DFT results

compound, method, "r(Re-S), leaving ligand, reactant geometry [angstrom]", sum of Wiberg-Mayer bond orders to the leaving ligand, relaxed force constant of the breaking bond [N/m], QTAIM charge of the leaving ligand in the reactant [e], ΔE_elec for dissociation into unrelaxed fragments [kJ mol⁻¹]
the gas-phase reaction ReCp(CO)2(SMe2) → ReCp(CO)2 + Me2S, PBE0-D3(BJ), 2.356, 0.58, 173, 0.10, 229